Sc5Zr5Si6 in Amm2
functional: r2SCAN
volume: 19.2 Å³/atom